Simulation summary

| compound | symmetry | theory | DOS within ~0.2 eV of EF [states/eV per atom] | mean Fermi velocity ⟨vF⟩ [10⁵ m/s] | relative energy vs. the I4/mmm polymorph [meV per atom] |
|---|---|---|---|---|---|
| HgCl (mercurous chloride) | Pm-3m, #221 | rev-vdW-DF2 | 0.864 | 3.966 | 395.2 |